FeCo4Ni4(001) surface in I4/mmm (3.5 Å film) was studied in DFT-PBEsol, where its total magnetic moment per atom equals 1.4 μB/atom.
Within r2SCAN+rVV10, a Co substitutional on Ni (CoNi) (site 2 of 2) in Pd5Ni3 in P4/mmm (8.33% Co) is found to have a density of states within about 0.4 eV of the Fermi energy of 0.974 states/eV per atom, an electron spin polarization in an energy window around EF of -64.50 %, a total spin magnetic moment of the cell of 18.5 μB and a maximum local spin moment of 2.298 μB.